PBE0 gives tetragonal zirconium orthogermanate (I-4m2) (at 6 GPa) a theoretical lowest direct band-gap energy E_dir of 6.233 eV.
HSEsol predicts that tetragonal Hf₂O₈SiZr (I-4m2) has a theoretical lowest direct band-gap energy E_dir of 5.778 eV.